First-principles data

TiHfSi4 (space group #22) by optB88-vdW (remark: doubtful: it includes the strain energy of another functional's geometry) -> enthalpy of mixing ΔH_mix from the Fddd end members TiSi2 and HfSi2 23.98 meV atom⁻¹